Computed values

RPBE run on Ti 3-atom cluster supported on TiN(111) with a complete NH layer occupying the next layer of N sites, energetically lowest form found, including reactive binding to the surface (remark: the same calculation in r2SCAN+rVV10 missed its lab check; it reacts with the surface, and a lower structure may well be missing; an idealized termination) finished: −E_form per atom of the adsorbed cluster, relative to isolated adatoms (positive = stable) = 1.25 eV, energy per atom above the bulk-metal reference = -1.12 eV, binding energy per atom relative to free atoms (positive = bound) = 5.93 eV
r2SCAN+rVV10 run on Mo_3 cluster adsorbed on the α-cristobalite SiO₂(101) surface at a coverage of 4.9 single silanols/nm², most stable cluster geometry obtained, surface reaction not included (remark: this method missed its lab check; rests on an intact structure that is metastable against reacting with the surface; the flat form isn't level) finished: −E_form per atom of the adsorbed cluster, relative to isolated adatoms (positive = stable) = 1.57 eV, energy per atom above the bulk-metal reference = 4.04 eV, binding energy per atom relative to free atoms (positive = bound) = 1.95 eV
DFT (PBEsol) run on Bi_3 supported on the 0.25 ML (2×2) phase of hcp-bound O on Ru(0001), most stable cluster geometry obtained, surface reaction not included (remark: the same calculation in r2SCAN+rVV10 missed its lab check) finished: −E_form per atom of the adsorbed cluster, relative to isolated adatoms (positive = stable) = -0.02 eV, energy required to detach a single atom from the cluster onto the bare surface as an isolated adatom = 0.12 eV, binding energy per atom relative to free atoms (positive = bound) = 4.03 eV
r2SCAN+rVV10 run on a 3-atom Rh cluster on θ-TaN(0001), with a full layer of NH in the places of the next N, lowest form found, unreacted with the surface (remark: this method missed its lab check; rests on an intact structure that is metastable against reacting with the surface; the program warned about an electronic state; the slab's magnetism may be an artefact; an idealized termination) finished: −E_form per atom of the adsorbed cluster, relative to isolated adatoms (positive = stable) = 0.84 eV, energy required to detach a single atom from the cluster onto the bare surface as an isolated adatom = 1.81 eV, energy per atom above the bulk-metal reference = 3.13 eV, binding energy per atom relative to free atoms (positive = bound) = 2.66 eV
r2SCAN+rVV10 run on 2-atom W cluster on chlorinated monoclinic HfO2(-111), with 2.3 terminal Cl and 6.9 bridging Cl per nm², energetically lowest form found, including reactive binding to the surface (remark: this method missed its lab check; may include a change of the surface itself; it reacts with the surface, and a lower structure may well be missing) finished: −E_form per atom of the adsorbed cluster, relative to isolated adatoms (positive = stable) = 0.54 eV, energy per atom above the bulk-metal reference = 4.34 eV, binding energy per atom relative to free atoms (positive = bound) = 4.02 eV
RPBE run on a 2-atom Ti cluster on Ta(110), lowest form found, unreacted with the surface (remark: the same calculation in r2SCAN+rVV10 missed its lab check) finished: −E_form per atom of the adsorbed cluster, relative to isolated adatoms (positive = stable) = 0.16 eV, energy required to detach a single atom from the cluster onto the bare surface as an isolated adatom = 0.32 eV, energy per atom above the bulk-metal reference = 0.22 eV, binding energy per atom relative to free atoms (positive = bound) = 4.59 eV
r2SCAN+rVV10 run on cluster of 6 Ni atoms on the bare AlN(10-10) surface, most stable cluster geometry obtained, surface reaction not included (remark: this method missed its lab check) finished: −E_form per atom of the adsorbed cluster, relative to isolated adatoms (positive = stable) = 0.86 eV, energy per atom above the bulk-metal reference = 1.15 eV, binding energy per atom relative to free atoms (positive = bound) = 3.70 eV, energy required to break up into separate 4- and 2-atom clusters on the surface = 0.99 eV, energy required to break up into separate 3- and 3-atom clusters on the surface = 0.96 eV
DFT (PBEsol) run on 5-atom W cluster on CH₃-terminated Si(111), with one CH₃ per top-layer Si atom, most stable cluster geometry obtained, surface reaction not included (remark: the same calculation in r2SCAN+rVV10 missed its lab check; rests on an intact structure that is metastable against reacting with the surface) finished: −E_form per atom of the adsorbed cluster, relative to isolated adatoms (positive = stable) = 4.86 eV, energy required to detach a single atom from the cluster onto the bare surface as an isolated adatom = 7.18 eV, energy required to break up into separate 3- and 2-atom clusters on the surface = 7.45 eV
r2SCAN+rVV10 run on Ru_3 cluster adsorbed on Cu(111), most stable cluster geometry obtained, surface reaction not included (remark: this method missed its lab check) finished: −E_form per atom of the adsorbed cluster, relative to isolated adatoms (positive = stable) = 1.06 eV, energy required to detach a single atom from the cluster onto the bare surface as an isolated adatom = 1.83 eV, energy per atom above the bulk-metal reference = 2.15 eV, binding energy per atom relative to free atoms (positive = bound) = 4.52 eV
r2SCAN+rVV10 run on Cu_6 on single-layer MoS₂, most stable cluster geometry obtained, surface reaction not included (remark: this method missed its lab check) finished: −E_form per atom of the adsorbed cluster, relative to isolated adatoms (positive = stable) = 0.91 eV, energy required to detach a single atom from the cluster onto the bare surface as an isolated adatom = 1.76 eV, energy per atom above the bulk-metal reference = 1.44 eV, binding energy per atom relative to free atoms (positive = bound) = 2.69 eV, energy required to break up into separate 4- and 2-atom clusters on the surface = 2.44 eV, energy required to break up into separate 3- and 3-atom clusters on the surface = 2.66 eV
DFT (PBEsol) run on a 2-atom Mn cluster on W(110), lowest form found, unreacted with the surface (remark: the same calculation in r2SCAN+rVV10 missed its lab check) finished: −E_form per atom of the adsorbed cluster, relative to isolated adatoms (positive = stable) = 0.17 eV, energy required to detach a single atom from the cluster onto the bare surface as an isolated adatom = 0.33 eV, binding energy per atom relative to free atoms (positive = bound) = 4.07 eV
DFT (PBEsol) run on a 3-atom Ir cluster on monolayer WSe2, lowest form found, unreacted with the surface (remark: the same calculation in r2SCAN+rVV10 missed its lab check) finished: −E_form per atom of the adsorbed cluster, relative to isolated adatoms (positive = stable) = 1.10 eV, energy per atom above the bulk-metal reference = 3.82 eV, binding energy per atom relative to free atoms (positive = bound) = 4.55 eV
r2SCAN+rVV10 run on a 3-atom Cu cluster on β-Si3N4(0001) with 6.0 Si-H and 6.0 NH per nm², lowest form found, unreacted with the surface (remark: this method missed its lab check; rests on an intact structure that is metastable against reacting with the surface) finished: −E_form per atom of the adsorbed cluster, relative to isolated adatoms (positive = stable) = 1.05 eV, energy required to detach a single atom from the cluster onto the bare surface as an isolated adatom = 1.08 eV, energy per atom above the bulk-metal reference = 2.19 eV, binding energy per atom relative to free atoms (positive = bound) = 1.94 eV
r2SCAN+rVV10 run on adsorbed copper cluster of 2 atoms on clean α-Al₂O₃(0001), most stable cluster geometry obtained, surface reaction not included (remark: this method missed its lab check; the flat form isn't level) finished: −E_form per atom of the adsorbed cluster, relative to isolated adatoms (positive = stable) = 0.96 eV, energy required to detach a single atom from the cluster onto the bare surface as an isolated adatom = 1.93 eV, energy per atom above the bulk-metal reference = 1.77 eV, binding energy per atom relative to free atoms (positive = bound) = 2.37 eV
DFT (PBEsol) run on graphene-supported Ir_5 cluster, most stable cluster geometry obtained, surface reaction not included (remark: the same calculation in r2SCAN+rVV10 missed its lab check) finished: −E_form per atom of the adsorbed cluster, relative to isolated adatoms (positive = stable) = 2.92 eV, energy required to detach a single atom from the cluster onto the bare surface as an isolated adatom = 3.80 eV, energy per atom above the bulk-metal reference = 3.63 eV, binding energy per atom relative to free atoms (positive = bound) = 4.74 eV, energy required to break up into separate 3- and 2-atom clusters on the surface = 4.32 eV
r2SCAN+rVV10 run on W_5 cluster adsorbed on Mo(110), most stable cluster geometry obtained, surface reaction not included (remark: this method missed its lab check) finished: −E_form per atom of the adsorbed cluster, relative to isolated adatoms (positive = stable) = 0.58 eV, energy required to detach a single atom from the cluster onto the bare surface as an isolated adatom = 0.56 eV, energy per atom above the bulk-metal reference = 1.27 eV, binding energy per atom relative to free atoms (positive = bound) = 7.08 eV, energy required to break up into separate 3- and 2-atom clusters on the surface = 1.30 eV